Calculated properties

Calculations on NiRhZnSn (F-43m, no. 216) with r2SCAN yield an occupation n_5s per Sn atom of 1.4, a centroid of the occupied Sn 5s PDOS (E_F = 0) of -8.92 eV, an occupation n_5p per Sn atom of 3.1 and a centroid of the occupied Sn 5p PDOS (E_F = 0) of -4.48 eV.
With r²SCAN+U, we obtain for LiNpClF4 (C2/m) an occupation n_2p per F atom of 5.5 and an occupied F 2p band center relative to the valence band maximum of -3.65 eV.
Calculations on Y3Ni7Zn2 (R-3m) with r2SCAN yield an occupation n_4d per Y atom of 2.4, a centroid of the occupied Y 4d PDOS (E_F = 0) of -2.54 eV, an occupation n_3d per Ni atom of 8.9, a centroid of the occupied Ni 3d PDOS (E_F = 0) of -1.89 eV, an occupation n_3d per Zn atom of 9.9 and a centroid of the occupied Zn 3d PDOS (E_F = 0) of -7.53 eV.
Calculations on Pr2OSe2 (P21/c, no. 14) with r2SCAN yield an occupation n_5d per Pr atom of 1.6, an occupied Pr 5d band center relative to the valence band maximum of -2.59 eV, an occupation n_2p per O atom of 4.9, an occupied O 2p band center relative to the valence band maximum of -2.87 eV, an occupation n_4p per Se atom of 4.7 and an occupied Se 4p band center relative to the valence band maximum of -1.61 eV.
With r2SCAN, we obtain for La2CoZnN (P4/mmm, no. 123) an occupation n_3d per Zn atom of 9.9, a centroid of the occupied Zn 3d PDOS (E_F = 0) of -7.29 eV, an occupation n_2p per N atom of 4.1 and a centroid of the occupied N 2p PDOS (E_F = 0) of -4.13 eV.
With r2SCAN, we obtain for UCo4B (P6/mmm, no. 191) an occupation n_2p per B atom of 2.6 and a centroid of the occupied B 2p PDOS (E_F = 0) of -4.39 eV.
With r²SCAN+U, we obtain for Ca2CoPdO5 (Cmc21) an occupation n_3d per Co atom of 7.2, an occupied Co 3d band center relative to the valence band maximum of -2.84 eV, an occupation n_4d per Pd atom of 8.0, an occupied Pd 4d band center relative to the valence band maximum of -4.27 eV, an occupation n_2p per O atom of 5.1 and an occupied O 2p band center relative to the valence band maximum of -3.08 eV.
Calculations on Sc2TiIn3 (Cmmm) with r2SCAN yield an occupation n_5p per In atom of 2.5 and a centroid of the occupied In 5p PDOS (E_F = 0) of -2.75 eV.
Calculations on NiRhPdAl (F-43m) with r2SCAN yield an occupation n_3p per Al atom of 2.2 and a centroid of the occupied Al 3p PDOS (E_F = 0) of -3.98 eV.
With r²SCAN+rVV10, we obtain for C20H12F6O4 (P-1, no. 2) an occupation n_2p per C atom of 2.6, an occupied C 2p band center relative to the valence band maximum of -5.02 eV, an occupation n_1s per H atom of 0.7, an occupied H 1s band center relative to the valence band maximum of -5.55 eV, an occupation n_2p per O atom of 4.4 and an occupied O 2p band center relative to the valence band maximum of -3.96 eV.
Calculations on Ti3Ru4Ga (R-3m, no. 166) with r2SCAN yield an occupation n_4p per Ga atom of 2.3 and a centroid of the occupied Ga 4p PDOS (E_F = 0) of -3.41 eV.
Calculations on Ta3NbFe8 (R3m) with r2SCAN yield an occupation n_5d per Ta atom of 4.1, a centroid of the occupied Ta 5d PDOS (E_F = 0) of -2.56 eV, an occupation n_4d per Nb atom of 4.4, a centroid of the occupied Nb 4d PDOS (E_F = 0) of -2.35 eV, an occupation n_3d per Fe atom of 6.7 and a centroid of the occupied Fe 3d PDOS (E_F = 0) of -2.73 eV.
With r²SCAN+rVV10, we obtain for PbHoInBr6 (P-31c, no. 163) an occupation n_5p per In atom of 0.8, an occupation n_4p per Br atom of 5.4 and an occupied Br 4p band center relative to the valence band maximum of -2.40 eV.
Calculations on C9H12CuN4O4 (P-1, no. 2) with r²SCAN+rVV10 yield an occupation n_3d per Cu atom of 9.3, an occupied Cu 3d band center relative to the valence band maximum of -2.02 eV, an occupation n_2p per C atom of 2.6, an occupied C 2p band center relative to the valence band maximum of -5.24 eV, an occupation n_2p per O atom of 4.9 and an occupied O 2p band center relative to the valence band maximum of -3.53 eV.
With r2SCAN, we obtain for LaMnGe2 (Cmcm) an occupation n_4s per Ge atom of 1.4, a centroid of the occupied Ge 4s PDOS (E_F = 0) of -8.94 eV, an occupation n_4p per Ge atom of 3.0 and a centroid of the occupied Ge 4p PDOS (E_F = 0) of -3.11 eV.
With r2SCAN, we obtain for YAuGa5 (P4/mmm, no. 123) an occupation n_4p per Ga atom of 2.0 and a centroid of the occupied Ga 4p PDOS (E_F = 0) of -3.84 eV.
With r2SCAN, we obtain for CaPb (P4/mmm, no. 123) an occupation n_6s per Pb atom of 1.8, a centroid of the occupied Pb 6s PDOS (E_F = 0) of -8.53 eV, an occupation n_6p per Pb atom of 3.4 and a centroid of the occupied Pb 6p PDOS (E_F = 0) of -1.86 eV.
Calculations on Zr2Pt9Bi (P4/mmm, no. 123) with r2SCAN yield an occupation n_6p per Bi atom of 3.0 and a centroid of the occupied Bi 6p PDOS (E_F = 0) of -5.38 eV.
Calculations on ScGa5 (Cmmm, no. 65) with r2SCAN yield an occupation n_3d per Sc atom of 2.1, a centroid of the occupied Sc 3d PDOS (E_F = 0) of -2.21 eV, an occupation n_4s per Ga atom of 1.1, a centroid of the occupied Ga 4s PDOS (E_F = 0) of -5.96 eV, an occupation n_4p per Ga atom of 2.0 and a centroid of the occupied Ga 4p PDOS (E_F = 0) of -4.12 eV.
With r2SCAN, we obtain for Sc5HfGa6 (Immm, no. 71) an occupation n_3d per Sc atom of 1.9, a centroid of the occupied Sc 3d PDOS (E_F = 0) of -2.11 eV, an occupation n_5d per Hf atom of 3.2, a centroid of the occupied Hf 5d PDOS (E_F = 0) of -2.43 eV, an occupation n_4s per Ga atom of 1.2 and a centroid of the occupied Ga 4s PDOS (E_F = 0) of -6.95 eV.
With r²SCAN+rVV10, we obtain for C2H4ClF6OSb (P21/c) an occupation n_2p per F atom of 5.6 and an occupied F 2p band center relative to the valence band maximum of -1.91 eV.
Calculations on Rb3Mo2Br9 (P63/mmc) with r²SCAN+U+rVV10 yield an occupation n_4p per Rb atom of 6.0, an occupied Rb 4p band center relative to the valence band maximum of -9.67 eV, an occupation n_4d per Mo atom of 4.7, an occupied Mo 4d band center relative to the valence band maximum of -2.59 eV, an occupation n_4p per Br atom of 5.5 and an occupied Br 4p band center relative to the valence band maximum of -1.87 eV.
With r2SCAN, we obtain for ScRu2Ga (P4/mmm, no. 123) an occupation n_3d per Sc atom of 1.8, a centroid of the occupied Sc 3d PDOS (E_F = 0) of -2.26 eV, an occupation n_4d per Ru atom of 7.5, a centroid of the occupied Ru 4d PDOS (E_F = 0) of -1.90 eV, an occupation n_4s per Ga atom of 1.0 and a centroid of the occupied Ga 4s PDOS (E_F = 0) of -7.06 eV.
Calculations on MgNi2Bi4 (Cmcm, no. 63) with r²SCAN+rVV10 yield an occupation n_3d per Ni atom of 9.0, a centroid of the occupied Ni 3d PDOS (E_F = 0) of -2.10 eV, an occupation n_6s per Bi atom of 1.9, a centroid of the occupied Bi 6s PDOS (E_F = 0) of -11.07 eV, an occupation n_6p per Bi atom of 3.4 and a centroid of the occupied Bi 6p PDOS (E_F = 0) of -3.11 eV.
With r²SCAN+rVV10, we obtain for InAsTe3 (P21/m, no. 11) an occupation n_4p per As atom of 3.0, a centroid of the occupied As 4p PDOS (E_F = 0) of -3.90 eV, an occupation n_5s per Te atom of 1.8, a centroid of the occupied Te 5s PDOS (E_F = 0) of -10.77 eV, an occupation n_5p per Te atom of 4.2 and a centroid of the occupied Te 5p PDOS (E_F = 0) of -2.35 eV.
Calculations on La2MnScS5 (Cmc21, no. 36) with r2SCAN yield an occupation n_5d per La atom of 1.8, an occupation n_4f per La atom of 0.2, a centroid of the occupied La 4f PDOS (E_F = 0) of -3.32 eV, an occupation n_3d per Mn atom of 5.4, a centroid of the occupied Mn 3d PDOS (E_F = 0) of -4.11 eV and an occupation n_3d per Sc atom of 1.7.
Calculations on Rb2K4AuO (P1, no. 1) with r2SCAN yield an occupation n_4p per Rb atom of 6.0, a centroid of the occupied Rb 4p PDOS (E_F = 0) of -13.10 eV, an occupation n_3p per K atom of 5.9, a centroid of the occupied K 3p PDOS (E_F = 0) of -15.72 eV, an occupation n_5d per Au atom of 9.9 and a centroid of the occupied Au 5d PDOS (E_F = 0) of -4.05 eV.
Calculations on CeV2O5 (Cmcm, no. 63) with r²SCAN+U yield an occupation n_2p per O atom of 4.9 and an occupied O 2p band center relative to the valence band maximum of -4.72 eV.
With r²SCAN+rVV10, we obtain for La2YScSb4 (P2/m, no. 10) an occupation n_5s per Sb atom of 1.5, a centroid of the occupied Sb 5s PDOS (E_F = 0) of -8.80 eV, an occupation n_5p per Sb atom of 3.8 and a centroid of the occupied Sb 5p PDOS (E_F = 0) of -1.99 eV.
Calculations on CsK2Yb(PO4)2 (P-3m1, no. 164) with r2SCAN yield an occupation n_5p per Cs atom of 5.9, an occupied Cs 5p band center relative to the valence band maximum of -6.40 eV, an occupation n_3p per K atom of 6.0, an occupied K 3p band center relative to the valence band maximum of -11.93 eV, an occupation n_5d per Yb atom of 1.3 and an occupied Yb 5d band center relative to the valence band maximum of -3.89 eV.
With r2SCAN, we obtain for Co4PtGa5 (P4/mmm, no. 123) an occupation n_4p per Ga atom of 2.3 and a centroid of the occupied Ga 4p PDOS (E_F = 0) of -4.81 eV.
Calculations on YNi2In2 (P4/nmm, no. 129) with r2SCAN yield an occupation n_5p per In atom of 2.4 and a centroid of the occupied In 5p PDOS (E_F = 0) of -2.76 eV.